Simulation summary

1. dissociation of adsorbed CH3F into adsorbed CH3 and F on Ru(0001): RPBE//rev-vdW-DF2 apparent activation barrier, referenced to the gas-phase reactant 1.73 eV
2. HCOOH* → HCOO* + H* on Rh(111) precovered with 4.0 CH3C/nm², 1.01 nm² cell: optB88-vdW//rev-vdW-DF2 (remark: the same calculation in rev-vdW-DF2 missed its lab check on clean surfaces' barriers; any barrier to entering the layer is left out) apparent activation barrier, referenced to the gas-phase reactant -0.56 eV
3. the reaction SiHI3* → SiI3* + H* on Ru/Si-terminated CsCl-type RuSi(110): RPBE//rev-vdW-DF2 (remark: the path may rise further; it probably has a faster way to split; only an estimate, as no saddle converged) apparent activation barrier, referenced to the gas-phase reactant 0.43 eV
4. dissociation of adsorbed SiH2I2 into adsorbed SiHI2 and an adsorbed H atom on Si-terminated IrSi(011) (axes b < a < c): RPBE//rev-vdW-DF2 (remark: it probably has a faster way to split) apparent activation barrier, referenced to the gas-phase reactant 0.25 eV